r²SCAN run on CuNi2Ti (space group I4/mmm) finished: nearest neighbours (Ni–Cu) = 2.54 Å, nearest neighbours (Ti–Ni) = 2.54 Å
r2SCAN+rVV10 run on Sb3As2 (space group R-3m) finished: mean Bader basin volume (Sb) = 26.0 Å³, mean Bader basin volume (As) = 23.6 Å³
r²SCAN run on TiY4O4Se4 (space group C2/m) finished: distance to the next valence band = 0.07 eV
r²SCAN run on TiCoPtCu (space group Pmmm) finished: absorption of a small sphere in water (400 to 700 nm) = 8.6 μm²/μm³, absorption of a small sphere in water (700 to 1350 nm) = 2.2 μm²/μm³
r2SCAN+rVV10 run on MgKAs (space group P4/nmm) finished: mean electron effective mass = 0.19 m_e
r2SCAN+U run on InNiSr3O6 (space group P2_1/c) finished: effective density of valence states at 300 K = 2.8e+20 per cm³, distance to the next valence band of its spin = 0.00 eV, distance to the valence top of the other spin = 0.69 eV
r²SCAN run on MgSe2O5 (space group Pbcn) finished: mean Bader charge (Mg) = 1.78 e, mean Bader charge (Se) = 2.12 e, mean Bader charge (O) = -1.20 e
r2SCAN+rVV10 run on CaB2F8 (space group C2/m) finished: nearest neighbours (B–F) = 1.40 Å, nearest neighbours (Ca–F) = 2.32 Å
r²SCAN run on Sc2AgZn6 (space group P6/mmm) finished: plasma frequency = 4.01 eV, rms Fermi velocity = 4.46 ×10⁵ m/s, resistivity times mean free path = 15.1 ×10⁻¹⁶ Ω m², lowest plasma frequency = 3.39 eV, highest plasma frequency = 5.03 eV, resistivity times mean free path along best axis = 10.4 ×10⁻¹⁶ Ω m²
r²SCAN run on Ta4GaC2P (space group P-6m2) finished: states at Fermi level with spin-orbit coupling = 0.29 per eV per atom
r²SCAN run on Sr3Ga3Ge2SbO14 (space group P321) finished: electron density of states mass = 0.39 m_e, effective density of conduction states at 300 K = 6.1e+18 per cm³, distance to the next conduction band = 2.62 eV, hole mass = 7.4 m_e, hole density of states mass = 10 m_e, effective density of valence states at 300 K = 8.5e+20 per cm³
r²SCAN run on Ti2Ta4C3S3 (space group C2/c) finished: states at Fermi level with spin-orbit coupling = 0.30 per eV per atom, cohesive energy with spin-orbit coupling = 6.98 eV/atom